Computed values

Calculations on the (100) surface of Ag2SnS2Se (space group Cmc21) (6.1 Å film) with r²SCAN+D3(BJ) yield an ionization energy of 5.94 eV.